DFT results

Compound; Space group; Functional; Total magnetic moment per atom [μB/atom]
cubic Mn2Se4Zn; No. 227; PBE; 1.13